Within vdW-DF-cx, V_Zn⁰ (site 3 of 3) in MgZnO2 (P3m1, #156) (48 atoms per supercell) is found to have a net spin moment of the cell of 1.953 μB and a largest spin moment on one atom of 0.263 μB.

Within r2SCAN meta-GGA, AlB3Sb4 (P-43m, #215) (remark: doubtful: it includes the strain energy of another functional's geometry) is found to have a formation energy of 0.36 eV/atom.

Within r2SCAN meta-GGA, RuNiSi (10-10) (P-62m, #189) (d_slab = 17.3 Å) is found to have a mean distance to the nearest neighbour of 2.398 Å, a distance between the film's outermost nuclei of 15.65 Å and a shortest distance between two atoms of 2.339 Å.

Within DFT (PBEsol), In3PAsSb (P3m1, #156) is found to have a lowest optical phonon at the zone centre (negative if imaginary) of 32.44 cm⁻¹.

TiTaRe2 (110) (Fm-3m, #225) (d_slab = 8.9 Å) was studied in DFT-LDA, where its density of states within about 0.2 eV of the Fermi level equals 0.872 states/eV per atom.

CoAg (11-20) (R-3m, #166) (d_slab = 5.4 Å) was studied in DFT (PBE), where its work function equals 4.20 eV.

ZrTi3O8 (C222, #21) was studied in DFT (PBE), where its lattice constant a equals 5.444 Å, its lattice constant b equals 10.02 Å and its lattice constant c equals 5.451 Å.

Te_S in pyrite-type PdS2 (Pa-3, #205) (1/16 substitution) was studied in RPBE (remark: doubtful: it includes the strain energy of another functional's geometry), where its substitution energy equals 0.38 eV.

Within MACE-MPA-0 (machine-learned potential), Hf2TaC3 (I4/mmm, #139) is found to have a formation energy of -0.93 eV/atom.

Within DFT (PBEsol), Zr2AlC MAX phase (11-20) (P63/mmc, #194) (d_slab = 4.9 Å) is found to have a density of states within about 0.2 eV of the Fermi level of 0.838 states/eV per atom.

Within DFT (PBEsol), SnGe3O8 (Pmmm, #47) is found to have a volume of 10.1 Å³/atom.

Within DFT (PBEsol), In substituting for Mg in MgCdTe2 (R3m) (under -2% of biaxial strain in the (0001) plane ({111} on the underlying cubic axes), 1 in 7) is found to have a lattice constant a of 4.487 Å, a lattice constant c of 23.03 Å, a mean distance from the doped site to its 4 nearest neighbours of 2.900 Å and a change in volume per atom of 1.311 %.